crystal & case & method & remark & ²⁹Si isotropic hyperfine coupling constant [MHz] & ²⁹Si anisotropic hyperfine parameter b (with A∥ = a + 2b) [MHz] \\
\hline
Si & Zr interstitial, charge 0, spin 1, about C3v symmetry, nucleus: Si with 4 Si at 2.35 to 2.36 Å, 5.96 Å from the atom with the most spin, mean of 6 alike & DD-PBE0 on HSE06 geometries & the ground state is unsure; not fully relaxed; the isotropic part lacks core polarization & -6.48 & -0.42 \\